Simulation summary

With LAK on r2SCAN geometries, we obtain for a Zn atom (bonded to 5 O at 1.95 to 2.26 Å) in amorphous In-Ga-Zn oxide (In:Ga:Zn = 1:3:2) (defect-free, quenched sample 3) (remark: such values missed their lab check; a learned potential made the glass) a ⁶⁷Zn quadrupole coupling C_Q (eQV_zz/h) of 19.3 MHz.

Calculations on the reaction In* + 3 F* + pyridine(g) → In vacancy + InF3(py)(g) (py = pyridine) at a top In atom (originally bonded to 3 O and 3 F) on fluorinated (111) surface of cubic bixbyite In$_{2}$O$_{3}$, 3.4 F atoms/nm² (1.78 nm² slab cell) with rev-vdW-DF2//r2SCAN+rVV10 (remark: not checked against measurements) yield an overall reaction energy per atom removed of 4.02 eV.

Calculations on the protonolysis reaction SiH$_{2}$Cl$_{2}$(g) + HN(CH$_{3}$)$_{2}$(g) → SiHCl$_{2}$N(CH$_{3}$)$_{2}$(g) + H$_{2}$(g) with transition-state theory with Eckart tunneling on ωB97M-V//ωB97X-D3(BJ) (remark: this method missed its lab check on rates) yield a log10 per-collision reaction probability (HPL, 100 °C) of -20.7, a log10 per-collision reaction probability (HPL, 200 °C) of -17.7, a log10 per-collision reaction probability (HPL, 300 °C) of -15.6 and a log10 per-collision reaction probability (HPL, 400 °C) of -14.0.

Calculations on the gas-phase dissociation BCl2(NEtMe) → BCl(NEtMe) + Cl with CCSD(T)//ωB97X-D3(BJ) (remark: not checked against measurements) yield a bond dissociation energy at 0 K of 5.13 eV.

Calculations on a C atom (bonded to 2 H and 2 C; one of 2 alike) of intact adsorbed butanal on dried a-SiO$_{2}$ slab with a free OH coverage of 1.4 nm⁻² and strained Si exposed at the surface (at a coverage of 0.69/nm²) with HSE06 ΔSCF on r2SCAN+rVV10 geometries (remark: not checked against measurements; one small patch, and a learned potential made the glass; the surface is metastable, as it has a lower form; at best metastable, as a reacted form is lower) yield a core-level C 1s binding-energy shift (relative to C bonded to 2 H and 2 C in gaseous butanal, 1.50 and 1.52 Å from its heavy neighbours) of 0.81 eV.

Calculations on Al(N(CH3)2)(Me-amd) adsorbed on Al/Ni-terminated NiAl(110) (Me-amd: N,N'-dimethylacetamidinate) with rev-vdW-DF2 yield a q$_{ads}$ (Bader) of 0.40 e, a ΔΦ upon adsorption (1 adsorbate per 1.64 nm²) of -1.12 eV and a maximum harmonic vibrational wavenumber of the adsorbate of 3054 cm^-1.

With PBE0-D3(BJ)/SMD//B3LYP-D4, we obtain for combined attack by HF(aq) and H$_{3}$O⁺(aq) on the SiON model cluster Si(NHSiH$_{3}$)(OSiH$_{3}$)(OH)-OSiH$_{3}$ with rupture of the Si–O bond (3 more waters included explicitly, 1 mol dm⁻³ etchant with its components already associated, proceeds associatively, not by the lowest path found) (remark: this method missed its lab check) a Gibbs free energy barrier at 25 °C (largest rise from the reactants or any preceding minimum) of 49.0 kJ mol⁻¹.

Calculations on gaseous Ge(OH)3⁻ (singlet, anion of: trihydroxogermanium) with ωB97X-D3(BJ) yield a Hirshfeld charge on Ge of 0.06 e and a partial charge per OH ligand by Hirshfeld partitioning of -0.35 e.

With transition-state theory on rev-vdW-DF2//r2SCAN+rVV10, we obtain for Hf(NO3)4 adsorbed on a full inhibitor layer of butanethiol (bound by BuSH → C4H9S* + ½ H2; 5.7 per nm²) on clean (0001) facet of Ru (in-plane cell area 1.57 nm²) (remark: not checked against measurements; the adsorbed precursor is ionized, so this holds only at about one per cell; with estimated vibrations) an Arrhenius activation energy of molecular desorption at 250 °C of 0.68 eV, a log10(k$_{des}$/s⁻¹) for molecular desorption at 150 °C of 9.5, a log10(k$_{des}$/s⁻¹) for molecular desorption at 250 °C of 11.1 and a log10(k$_{des}$/s⁻¹) for molecular desorption at 350 °C of 12.1.

Calculations on CH3N(C)CH2 adsorbed on Al/Co-terminated CoAl(110) with rev-vdW-DF2 yield a q$_{ads}$ (Bader) of -0.74 e, a ΔΦ upon adsorption (1 adsorbate per 0.91 nm²) of -1.00 eV and a maximum harmonic vibrational wavenumber of the adsorbate of 3036 cm^-1.

Calculations on the chromium–manganese neutral-atom pair in isolation (lowest potential curve found, separated-atom asymptote set to zero) with scalar-relativistic MP2 (remark: not checked against measurements; far from CCSD(T), as second order isn't enough) yield an interaction potential at an internuclear distance of 1 Å of 42.95 eV, an interaction potential at an internuclear distance of 1.1 Å of 17.42 eV, an interaction potential at an internuclear distance of 1.2 Å of 1.422 eV, an interaction potential at an internuclear distance of 1.5 Å of 5.180 eV and an interaction potential at an internuclear distance of 1.6 Å of -4.088 eV.

With r2SCAN, we obtain for an O atom (bonded to 2 In and 1 Ga; 3.31 Å from the defect) at interstitial H (charge -1; as a hydroxyl; nearest metals Ga at 2.4 Å, In at 2.4 Å, Ga at 2.4 Å, In at 2.7 Å and Ga at 2.7 Å) in amorphous In-Ga oxide (In:Ga = 2:1) (remark: such values missed their lab check; a learned potential made the glass; the structure isn't a minimum in HSE06; metals trap two of the electrons, and in HSE06 such forms are almost never as stable as charge +1) a ¹⁷O C_Q of 3.43 MHz and a η (EFG) of 0.36.